Simulation summary

a single Pt adatom on Al(100) | r2SCAN+rVV10 | distance to the closest Al atom at the transition state for the easiest surface hop: 2.29 angstrom | saddle-point height over the outermost atom of the clean surface, lowest-energy hopping path: 1.53 angstrom | atoms-in-molecules (AIM) charge at the saddle point of the minimum-barrier hop: -1.58 e | magnitude of the Hirshfeld atomic spin population N↑ − N↓ of the adatom at the easiest hop's saddle point: 0.00 μB